Calculated properties

formula	system	method	remark	reactive adsorption energy from the gas (negative if exothermic) [eV]
C2H4 adsorbed on the bare (110) facet of Mo	coverage 0.89 per nm², reacted: split into C2H2 (on Mo) and 2 × H (on Mo), 2 C-H bonds opened	vdW-DF2	the same calculation in r2SCAN+rVV10 missed its lab check; other products may be lower	-1.64